Simulation summary

When tetragonal manganese tin germanide (MnSnGe) (I4mm) (spins up-up-down-down) is calculated with r²SCAN, the mean density of states in a window of roughly ±0.4 eV centred on EF is 0.550 states/eV per atom and the largest local spin magnetic moment μ_spin is 3.097 μB.
We ran r²SCAN on rhombohedral rubidium molybdenum tungsten chloride (Rb2MoWCl12) (R-3m) (remark: doubtful: the average over energy may be far from the value at the Fermi level itself, and can even change the other way) and found that its mean density of states in a window of roughly ±0.4 eV centred on EF is 0.455 states/eV per atom.
When rhombohedral PuB2C (R-3m) (+3% biaxial strain in the (10-10) plane) is calculated with r²SCAN, the mean density of states in a window of roughly ±0.4 eV centred on EF is 0.643 states/eV per atom, the near-EF spin polarization is 66.31 % and the largest local spin magnetic moment μ_spin is 4.439 μB.
When orthorhombic intermetallic Ag5In2 (Cccm) is calculated with LDA, the mean density of states in a window of roughly ±0.4 eV centred on EF is 0.320 states/eV per atom.
When rhombohedral P8Te9 (R-3m) is calculated with rev-vdW-DF2, the mean density of states in a window of roughly ±0.4 eV centred on EF is 0.259 states/eV per atom.
When orthorhombic La2CuO4 (-1.5% uniaxial strain along [010]) is calculated with vdW-DF, the mean density of states in a window of roughly ±0.4 eV centred on EF is 0.172 states/eV per atom.
When triclinic intermetallic Ti8FeCo3In4 (P1) (at 8 GPa) is calculated with HSE06, the mean density of states in a window of roughly ±0.4 eV centred on EF is 0.468 states/eV per atom.
When monoclinic lanthanum nickel oxide (La2Ni2O5) (C2/c) (at 6 GPa) is calculated with PBEsol, the mean density of states in a window of roughly ±0.4 eV centred on EF is 0.266 states/eV per atom, the near-EF spin polarization is -30.19 % and the largest local spin magnetic moment μ_spin is 0.871 μB.
When orthorhombic cadmium tin fluoride (Cd3SnF2) (Cmcm) (at 1 GPa) is calculated with LDA, the mean density of states in a window of roughly ±0.4 eV centred on EF is 0.209 states/eV per atom.
We ran PBEsol on La2ScTe (Cmme) and found that its mean density of states in a window of roughly ±0.4 eV centred on EF is 1.331 states/eV per atom.
We ran HSE06 on trigonal intermetallic PdAg3Au3In5 (P3m1) (on the lattice of PdNi3Au3In5) and found that its mean density of states in a window of roughly ±0.4 eV centred on EF is 0.304 states/eV per atom.
We ran r²SCAN on MnRhPt6 (I4/mmm) and found that its mean density of states in a window of roughly ±0.4 eV centred on EF is 1.058 states/eV per atom and its largest local spin magnetic moment μ_spin is 4.121 μB.
When tetragonal intermetallic YLu5Ru4Ni2 (I4/mmm) (at 3 GPa) is calculated with PBEsol, the mean density of states in a window of roughly ±0.4 eV centred on EF is 0.521 states/eV per atom.
When orthorhombic intermetallic TiNbW2Al12 (Pmmm) (+1.5% uniaxial strain along [100]) is calculated with HSE03, the mean density of states in a window of roughly ±0.4 eV centred on EF is 0.271 states/eV per atom.
We ran r²SCAN on trigonal In3Al3P5Sb (P3m1) (+1.5% biaxial strain in the (10-10) plane) and found that its mean density of states in a window of roughly ±0.4 eV centred on EF is 0.075 states/eV per atom, its strain energy is 4.474 meV/atom and its direction-averaged in-plane stress σip (positive for tension) is 1.993 GPa.
When orthorhombic intermetallic FeIr2 (Fmmm) is calculated with GAM, the mean density of states in a window of roughly ±0.4 eV centred on EF is 1.093 states/eV per atom and the largest local spin magnetic moment μ_spin is 3.025 μB.
When monoclinic intermetallic CrPt5 (Pm) is calculated with HSE03, the mean density of states in a window of roughly ±0.4 eV centred on EF is 0.654 states/eV per atom and the largest local spin magnetic moment μ_spin is 3.468 μB.
We ran v2-sregTM on tetragonal intermetallic Sr2Au10AlGa (P-4m2) (-3% uniaxial strain along [001]) and found that its mean density of states in a window of roughly ±0.4 eV centred on EF is 0.336 states/eV per atom.
We ran r²SCAN on cubic La2SbSe (Fd-3m) and found that its mean density of states in a window of roughly ±0.4 eV centred on EF is 0.443 states/eV per atom.
When monoclinic indium hafnium lead telluride (In4Hf3PbTe4) (Pm) is calculated with BEEF-vdW, the mean density of states in a window of roughly ±0.4 eV centred on EF is 0.510 states/eV per atom.
When tetragonal Sr2NiO2Br2 (I4/mmm) (spins ferromagnetic) is calculated with OFR2, the mean density of states in a window of roughly ±0.4 eV centred on EF is 0.297 states/eV per atom, the near-EF spin polarization is -57.42 % and the largest local spin magnetic moment μ_spin is 0.911 μB.
When monoclinic gold tin antimonide (AuSn2Sb3) (Cm) (Cm order) is calculated with optB88-vdW, the mean density of states in a window of roughly ±0.4 eV centred on EF is 0.274 states/eV per atom.
We ran BLYP on tetragonal scandium iron zinc germanide (Sc2FeZn4Ge2) (I4/mmm) (spins ferromagnetic) and found that its mean density of states in a window of roughly ±0.4 eV centred on EF is 0.456 states/eV per atom, its near-EF spin polarization is -25.43 % and its largest local spin magnetic moment μ_spin is 2.131 μB.
We ran MVS on trigonal TiMo3S2Te6 (P3m1) (at 1.5 GPa) and found that its mean density of states in a window of roughly ±0.4 eV centred on EF is 0.248 states/eV per atom.